First-principles data

- barium magnesium gold germanide Ba₂MgAu₃Ge₄ (space group P-4m2, No. 115), Ga_Ge (site 1 of 3), 1 in every 16 substituted: DFT (r2SCAN) near-Fermi-level density of states (DOS, window half-width ≈ 0.4 eV) 0.361 states/eV per atom
- ZrHf₄S₈Te₂ (space group P3m1, No. 156), Zr_Hf⁰ (site 4 of 4), 45-atom supercell: rev-vdW-DF2 (remark: doubtful) near-Fermi-level density of states (DOS, window half-width ≈ 0.4 eV) 0.242 states/eV per atom
- TiRh3In2 (space group P4/mmm): r2SCAN+rVV10 near-Fermi-level density of states (DOS, window half-width ≈ 0.4 eV) 0.508 states/eV per atom
- hafnium manganese germanide Hf₂Mn₃Ge (space group R-3m, No. 166): AM05 near-Fermi-level density of states (DOS, window half-width ≈ 0.4 eV) 1.157 states/eV per atom, spin polarization near the Fermi level 25.36 %, maximum site-projected spin moment 0.404 μ_B
- intermetallic La₂Rh₃CuAl₄ (space group P-4m2, No. 115), Pt_Rh (4-fold site), 1 in every 12 substituted: hybrid DFT (HSE06) near-Fermi-level density of states (DOS, window half-width ≈ 0.4 eV) 0.595 states/eV per atom
- VHf3TaS10 (space group P3m1), neutral V-on-Hf antisite (site 1 of 3), 45-atom cell: rVV10 near-Fermi-level density of states (DOS, window half-width ≈ 0.4 eV) 0.398 states/eV per atom, spin polarization near the Fermi level 57.59 %, total magnetization of the cell 4.253 μ_B, maximum site-projected spin moment 1.148 μ_B
- iridium nickel tin germanide Ir₇NiSn₂Ge₂ (space group Cm, No. 8): DFT (LDA) near-Fermi-level density of states (DOS, window half-width ≈ 0.4 eV) 0.688 states/eV per atom
- intermetallic Mg₂Au₄Sn (space group C2/m, No. 12), V_Sn⁰, 42-atom supercell: SOGGA near-Fermi-level density of states (DOS, window half-width ≈ 0.4 eV) 0.308 states/eV per atom
- filled skutterudite Ru₄NdSb₁₂, Pd_Ru, Pd doping level: 25%: hybrid DFT (HSE06) near-Fermi-level density of states (DOS, window half-width ≈ 0.4 eV) 0.109 states/eV per atom, spin polarization near the Fermi level 50.59 %, total magnetization of the cell 3.998 μ_B, maximum site-projected spin moment 3.855 μ_B
- hafnium zirconium tantalum nitride HfZr₃Ta₂N₆ (space group Cm, No. 8), V_Zr⁰ (site 1 of 3), 36-atom supercell: DFT (r2SCAN) near-Fermi-level density of states (DOS, window half-width ≈ 0.4 eV) 0.269 states/eV per atom
- intermetallic Nb₂MnPd (space group P4/mmm, No. 123), Pt_Pd, 1 in every 8 substituted: r2SCAN+rVV10 near-Fermi-level density of states (DOS, window half-width ≈ 0.4 eV) 0.701 states/eV per atom
- intermetallic Zr₄PdAg (space group P4/mmm, No. 123), Pd_Zr⁰ (13-fold site), 24-atom supercell: optB88-vdW near-Fermi-level density of states (DOS, window half-width ≈ 0.4 eV) 0.812 states/eV per atom